Computed values

LDA+SOC predicts that UReB3 [P63/mmc] (+3.6% biaxial strain in the (0001) plane) has a computed band gap of 0.0 eV.

N12-SX gives InGeTe3 [P-31m] a computed band gap of 1.0 eV.